Crystal & Symmetry & Case & Theory & Remark & Result \\
\hline
FeNi3P2 & C2/c & neutral Ni vacancy (6-fold site), 24-atom cell & PBEsol & - & largest shift of a host atom 0.128 Å \\
AgInZrTe$_{3}$ & P2$_{1}$/m & (010) facet, film thickness 4.1 Å & HISS & doubtful: it includes the strain energy of another functional's geometry & surface energy 0.23 J/m² \\
Ta5B2Ge & Fmmm & Zr substituting for Ta (4-fold site), 1 in 20 & HSE06 & - & substitution energy 1.31 eV \\
Hf$_{2}$GeSiO$_{8}$ & Cmm2 & - & HSEsol & - & calculated widest gap near the Fermi level 4.490 eV; calculated gap between filled and empty levels 4.490 eV \\
La$_{3}$NiAl$_{5}$ & P31m & neutral vacancy on the aluminum sublattice (6-fold site), 27-site supercell, all Δμ = 0 relative to the elemental phases & PBEsol & - & defect formation energy 1.88 eV \\
Ba4PdCuZn2 & P-6m2 & - & PBEsol & - & density of states within about 0.2 eV of the Fermi level 0.830 states/eV per atom; shear modulus (Hill average) 7.00 GPa; Young's modulus (Hill average) 18.56 GPa; elastic constant C11 39.05 GPa; elastic constant C12 23.61 GPa; elastic constant C13 7.01 GPa \\
Sc$_{3}$AsTe & P2$_{1}$/m & (010) facet, film thickness 7.9 Å & TM & doubtful: it includes the strain energy of another functional's geometry & surface energy 1.36 J/m² \\
LaRh$_{3}$ & C2/m & - & PBEsol & - & density of states within about 0.4 eV of the Fermi level 0.998 states/eV per atom \\
Mn$_{2}$AlSi & P4/mmm & gallium-on-silicon substitution, 1 out of 8 & r²SCAN & doubtful: it includes the strain energy of another functional's geometry & substitution energy 0.61 eV \\
MgAcReO6 & P312 & (11-20) surface, 10.5 Å film & TASK & - & calculated smallest direct gap 1.386 eV \\
Ru$_{3}$Co$_{2}$Cu & Amm2 & (010) facet, film thickness 7.9 Å & r²SCAN & - & density of states within about 0.2 eV of the Fermi level 0.949 states/eV per atom; spin polarisation near the Fermi level -1.84 %; largest spin moment on one atom 2.093 μB \\
Pt$_{3}$GeBi$_{5}$ & P31m & (10$\bar{1}$0) facet, film thickness 17.1 Å & PBEsol & - & work function 4.22 eV \\
CoAg & P$\bar{3}$m1 & iron-on-cobalt substitution (3-fold site), 25% Fe-doped & r²SCAN & - & lattice constant a 2.734 Å; lattice constant c 18.00 Å; mean distance from the doped site to its 3 nearest neighbours 2.357 Å; change in volume per atom 1.876 % \\
Ni6AgS8 & R-3 & neutral S vacancy (next to 4 Ni), 30-atom cell, from the pure elements & SOGGA & doubtful: it includes the strain energy of another functional's geometry & defect formation energy 0.99 eV \\
InGa5TeSe5 & - & neutral Ga vacancy (site 4 of 5) in a sheet, 36-atom cell & r²SCAN & - & calculated widest gap near the Fermi level 1.704 eV; calculated gap between filled and empty levels 0.000 eV \\
InGa2As2Sb & Cm & (010) surface, 8.4 Å film & optPBE-vdW & doubtful: it includes the strain energy of another functional's geometry & surface energy 0.56 J/m² \\